Crystal, Symmetry, Functional, Remark, Result
CaPdSi, "Imm2, no. 44", r²SCAN, -, modulus of rigidity 42.2 GPa; Young's modulus E 110 GPa; Poisson's coefficient ν 0.30; crystallographic density Dx 5.09 g/cc; inverse volume compressibility 90.0 GPa; universal elastic anisotropy index 0.22
Cs2Hg3I8·H2O, "Cm, no. 8", r2SCAN+rVV10, -, hydrogen 1s occupation number per atom 0.4; band center ε_1s − E_VBM of occupied H states -7.52 eV; iodine 5p occupation number per atom 5.5; band center ε_5p − E_VBM of occupied I states -1.27 eV
SrCuPaS4, "P21/m, no. 11", r2SCAN+SOC, -, energy separation of the spin-split valence bands 0.00 meV; k-linear spin-splitting coefficient of the valence band 0.00 eV Å; spin splitting ΔCB 0.00 meV; conduction-band spin-splitting coefficient α 0.00 eV Å
HfRhIn, "P-62m, no. 189", r²SCAN, -, plasma energy 2.10 eV; Fermi velocity vF (rms) 2.70 ×10⁵ m/s; ρ0λ product 32.8 ×10⁻¹⁶ Ω m²; min. plasma freq. 1.80 eV; highest plasma frequency ωp in any direction 2.60 eV; best-axis ρλ 21.4 ×10⁻¹⁶ Ω m²
Sr2CeI6, "C2/m, no. 12", r2SCAN+rVV10, -, Vzz(Sr) -0.70 ×10²¹ V/m²; Sr-site field-gradient asymmetry parameter 0.63; unsigned quadrupole coupling constant (QCC) of Sr 5.17 MHz; highest pure quadrupole resonance frequency of strontium 0.833 MHz
Ni8SiB2, C2/m, r²SCAN, -, real relative permittivity (n² − k²) at 633 nm -7.4; Im(ε) at 633 nm 17
LaAlGe, I41md, r²SCAN, -, interband contribution to ε2 at 3 eV 16; interband contribution to ε2 at 5 eV 10
YPdAuIn, "F-43m, no. 216", r²SCAN, -, Bader volume averaged over Y sites 14.3 Å³; Bader volume averaged over Pd sites 22.0 Å³; Bader volume averaged over Au sites 24.8 Å³; Bader volume averaged over In sites 19.4 Å³
La2OSe2, Pnma, r2SCAN+rVV10, -, energy above the convex hull 5 meV/atom; cohesive energy per atom 6.23 eV atom⁻¹; crystallographic density Dx 5.97 g/cc
C16H16N4O6S2, P-1, r2SCAN+rVV10, -, hole band mass in a direction inclined at 6° to [100] 1.2 m_e; hole effective mass at 10° from the normal to the ac plane 3.9 m_e
Sr4ZnGa2, I4/mmm, r²SCAN, "metallic, and in good metals electrons carry most of the heat", K/G 1.44; longitudinal wave speed cL 3.58 km/s; transverse speed of sound 2.15 km/s; mean sound speed 2.38 km/s; Debye temperature 220 K; glass limit of κ_lat 0.42 W/(m K)
Ca2YNi4Ga2, "C2/m, no. 12", r²SCAN, "metallic, and in good metals electrons carry most of the heat", K/G 2.74; longitudinal wave speed cL 4.60 km/s; transverse speed of sound 2.28 km/s; mean sound speed 2.56 km/s; Debye temperature 291 K; glass limit of κ_lat 0.74 W/(m K)
EuY2Se4, Pnma, r2SCAN+rVV10, -, magnetic moment per atom 0.0 μB/atom
Ca8Pt2Cu, "Cm, no. 8", r²SCAN, -, Ca-3d N(EF) per eV per Ca atom 0.54; Pt-5d N(EF) per eV per Pt atom 0.096; Cu-3d N(EF) per eV per Cu atom 0.049
LaMgCu, "P-62m, no. 189", r²SCAN, -, average partial charge on lanthanum by Bader partitioning 1.14 e; average partial charge on magnesium by Bader partitioning 1.10 e; average partial charge on copper by Bader partitioning -2.24 e
Ca5Bi6O8Cl12, "Immm, no. 71", r²SCAN, -, Bader volume averaged over Ca sites 13.0 Å³; Bader volume averaged over Bi sites 19.7 Å³; Bader volume averaged over O sites 12.7 Å³; Bader volume averaged over Cl sites 31.9 Å³
Ni8SbAs2, "C2/m, no. 12", r²SCAN, -, Bader volume averaged over Ni sites 11.1 Å³; Bader volume averaged over Sb sites 17.1 Å³; Bader volume averaged over As sites 14.1 Å³
Ni5CoTe12, C2/m, r2SCAN+rVV10, -, nickel 3d occupation number per atom 8.8; normalized first moment of the occupied Ni 3d projected density of states about EF -2.65 eV; cobalt 3d occupation number per atom 8.0; normalized first moment of the occupied Co 3d projected density of states about EF -1.80 eV; tellurium 5s occupation number per atom 1.9; normalized first moment of the occupied Te 5s projected density of states about EF -11.75 eV
ZrAl5, "Cmmm, no. 65", r²SCAN, -, small-sphere absorption in water over the 400–700 nm range 9.4 μm²/μm³; small-sphere absorption in water over the 700–1350 nm range 3.4 μm²/μm³
Rb2AgI3, "Pnma, no. 62", r2SCAN+SOC, -, energy separation of the spin-split valence bands 0.00 meV; k-linear spin-splitting coefficient of the valence band 0.00 eV Å; spin splitting ΔCB 0.00 meV; conduction-band spin-splitting coefficient α 0.00 eV Å
Y3Mg3Zn2Ga, "P-62m, no. 189", r²SCAN, -, elastic tensor component C11 91.9 GPa; elastic tensor component C12 29.2 GPa; elastic tensor component C13 55.4 GPa; elastic tensor component C33 74.4 GPa; elastic tensor component C44 58.7 GPa
RbK3Cr2O8, "P-3m1, no. 164", r2SCAN shifted to the HSE06 gap, -, long-wavelength refractive index 1.78; clamped-ion dielectric permittivity ε(∞) 3.15; real refractive index (589 nm) 1.83; Δn(λ → ∞) 0.028; Δn at 589 nm 0.031; Abbe number Vd 20
BaSiH6, "R-3m, no. 166", r²SCAN, -, valence-band separation Ev1 − Ev2 1.04 eV
La5Co2Au2, "P-1, no. 2", r²SCAN, -, computed electronic band gap 0.0 eV